compound & space group & case & method & result \\
\hline
L12 PtNi3 & Pm-3m & - & DFT (LDA) & electronic DOS in a window of about ±0.2 eV centered on the Fermi energy 1.774 states/eV per atom; average electron speed at the Fermi level 2.397 10⁵ m/s; spin polarisation near the Fermi level -46.29 %; highest spin magnetic moment among all atomic sites 0.531 μB \\
tetragonal Zr$_2$PdSb$_3$ & P$\bar{4}$m2 & - & HISS & electronic DOS in a window of about ±0.2 eV centered on the Fermi energy 0.333 states/eV per atom \\
MgZnRh2N2 & P4/mmm & - & AM05 & electronic DOS in a window of about ±0.2 eV centered on the Fermi energy 0.640 states/eV per atom \\
trigonal Zr$_3$S$_3$Se$_2$Te & P3m1 & - & LDA (VWN) & electronic DOS in a window of about ±0.2 eV centered on the Fermi energy 0.187 states/eV per atom \\
tetragonal CaY$_2$SnC & P4/mmm & - & vdW-DF3-opt2 & electronic DOS in a window of about ±0.2 eV centered on the Fermi energy 0.130 states/eV per atom \\
tetragonal SrHg$_2$Mg$_2$ & I4/mmm & - & DFT-PBEsol & electronic DOS in a window of about ±0.2 eV centered on the Fermi energy 0.539 states/eV per atom; elastic stiffness constant C$_{11}$ 35.80 GPa; elastic stiffness constant C$_{12}$ 46.15 GPa; elastic stiffness constant C$_{13}$ 38.75 GPa; elastic stiffness constant C$_{33}$ 65.01 GPa; elastic stiffness constant C$_{44}$ 20.77 GPa \\
SrNiSiN & P4/nmm & - & HSEsol+SOC & electronic DOS in a window of about ±0.2 eV centered on the Fermi energy 0.179 states/eV per atom \\
tetragonal NiAgIn$_4$ & P4/mmm & - & BLYP & electronic DOS in a window of about ±0.2 eV centered on the Fermi energy 0.434 states/eV per atom; G$_{Hill}$ 17.08 GPa; polycrystalline Young's modulus (Hill) 44.91 GPa; elastic stiffness constant C$_{11}$ 64.35 GPa; elastic stiffness constant C$_{12}$ 31.38 GPa; elastic stiffness constant C$_{13}$ 27.61 GPa \\
cubic In$_2$AuAg & Fm$\bar{3}$m & in the Mg$_2$AuAg lattice & DFT-PBEsol & electronic DOS in a window of about ±0.2 eV centered on the Fermi energy 0.415 states/eV per atom; directionally averaged bare plasma frequency 8.349 eV; orientation-averaged ρλ product 7.914 10⁻¹⁶ Ω m² \\
trigonal Mo$_2$Ru$_3$Ni & P3m1 & - & OFR2 & electronic DOS in a window of about ±0.2 eV centered on the Fermi energy 1.064 states/eV per atom \\
tetragonal SnGe$_4$C & I$\bar{4}$m2 & at 1 GPa & DFT-HSE06 & electronic DOS in a window of about ±0.2 eV centered on the Fermi energy 0.079 states/eV per atom \\
HfZr2Pt3In3 & Amm2 & - & DFT (LDA) & electronic DOS in a window of about ±0.2 eV centered on the Fermi energy 0.316 states/eV per atom \\
tetragonal CaMg$_2$Ag$_2$ & I4/mmm & (100) biaxial strain, ε = +2% & DFT-r2SCAN & electronic DOS in a window of about ±0.2 eV centered on the Fermi energy 0.469 states/eV per atom \\
hexagonal Nb$_2$BP & P6$_3$/mmc & - & MS-PBEl & electronic DOS in a window of about ±0.2 eV centered on the Fermi energy 0.272 states/eV per atom \\
Cu2AuIn & P4/mmm & - & r2SCAN+SOC & electronic DOS in a window of about ±0.2 eV centered on the Fermi energy 0.253 states/eV per atom \\
tetragonal YPdZnSi$_2$ & I$\bar{4}$m2 & - & DFT-HSE06 & electronic DOS in a window of about ±0.2 eV centered on the Fermi energy 0.170 states/eV per atom \\
CuAu-type NbIr & - & (110) biaxial strain, ε = -1.6% & r2SCAN+SOC & electronic DOS in a window of about ±0.2 eV centered on the Fermi energy 0.762 states/eV per atom; average electron speed at the Fermi level 6.213 10⁵ m/s \\
rhombohedral Ba$_2$CuZn & R3m & - & rVV10 & electronic DOS in a window of about ±0.2 eV centered on the Fermi energy 0.866 states/eV per atom; average electron speed at the Fermi level 3.797 10⁵ m/s; G$_{Hill}$ 6.82 GPa; polycrystalline Young's modulus (Hill) 17.99 GPa; elastic stiffness constant C$_{11}$ 31.53 GPa; elastic stiffness constant C$_{12}$ 14.25 GPa \\
hexagonal Hf$_2$ZnN & P6$_3$/mmc & at 4.5 GPa & DFT-PBEsol & electronic DOS in a window of about ±0.2 eV centered on the Fermi energy 0.409 states/eV per atom \\
orthorhombic ScInZr$_2$O$_4$ & Cmmm & - & DFT (LDA) & electronic DOS in a window of about ±0.2 eV centered on the Fermi energy 0.409 states/eV per atom \\
TiMo2NbC2 & Pm & - & DFT-HSE06 & electronic DOS in a window of about ±0.2 eV centered on the Fermi energy 0.313 states/eV per atom \\
rhombohedral Fe$_2$Pd$_2$Al & R$\bar{3}$m & in the Fe$_2$Co$_2$Al lattice & HISS & electronic DOS in a window of about ±0.2 eV centered on the Fermi energy 0.362 states/eV per atom; spin polarisation near the Fermi level -47.83 %; highest spin magnetic moment among all atomic sites 3.182 μB \\
tetragonal Sn$_4$S$_5$ & I4/m & (110) biaxial strain, ε = +1.2% & DFT (LDA) & electronic DOS in a window of about ±0.2 eV centered on the Fermi energy 0.440 states/eV per atom; strain energy 2.087 meV/atom; mean biaxial stress (tension positive) 1.126 GPa \\
TiSb2 & I4/mmm & - & optB88-vdW & electronic DOS in a window of about ±0.2 eV centered on the Fermi energy 0.694 states/eV per atom; average electron speed at the Fermi level 4.880 10⁵ m/s; directionally averaged bare plasma frequency 5.168 eV; ħω_p,ab 5.264 eV; ω$_p$ ∥ c 4.970 eV; orientation-averaged ρλ product 11.52 10⁻¹⁶ Ω m² \\
orthorhombic Ti$_2$GeSi$_3$ & Pmm2 & - & r2SCAN+SOC & electronic DOS in a window of about ±0.2 eV centered on the Fermi energy 0.433 states/eV per atom \\
tetragonal Mg$_2$ScPb & P4/mmm & - & DFT-PBEsol & electronic DOS in a window of about ±0.2 eV centered on the Fermi energy 0.406 states/eV per atom; average electron speed at the Fermi level 6.064 10⁵ m/s; G$_{Hill}$ 38.55 GPa; polycrystalline Young's modulus (Hill) 93.52 GPa; elastic stiffness constant C$_{11}$ 99.14 GPa; elastic stiffness constant C$_{12}$ 46.89 GPa \\
orthorhombic Zr$_2$TaNbGe$_2$ & Immm & (001) biaxial strain, ε = -3% & DFT-PBEsol & electronic DOS in a window of about ±0.2 eV centered on the Fermi energy 0.424 states/eV per atom; strain energy 37.88 meV/atom; mean biaxial stress (tension positive) -11.84 GPa \\
orthorhombic Nb$_3$Mo & Cmcm & - & BLYP & electronic DOS in a window of about ±0.2 eV centered on the Fermi energy 1.009 states/eV per atom \\
trigonal Nb$_3$VZn$_2$C$_2$ & P3m1 & - & optB88-vdW & electronic DOS in a window of about ±0.2 eV centered on the Fermi energy 0.481 states/eV per atom \\
tetragonal CaIr$_2$SiGe & I4mm & - & DFT-r2SCAN & electronic DOS in a window of about ±0.2 eV centered on the Fermi energy 0.254 states/eV per atom \\
trigonal PtAs & P$\bar{3}$m1 & - & DFT-r2SCAN & electronic DOS in a window of about ±0.2 eV centered on the Fermi energy 0.352 states/eV per atom; average electron speed at the Fermi level 9.334 10⁵ m/s; directionally averaged bare plasma frequency 6.866 eV; ħω_p,ab 7.337 eV; ω$_p$ ∥ c 5.810 eV; orientation-averaged ρλ product 10.75 10⁻¹⁶ Ω m² \\
tetragonal Nb$_4$N$_5$ & I4/m & - & TASK & electronic DOS in a window of about ±0.2 eV centered on the Fermi energy 0.189 states/eV per atom \\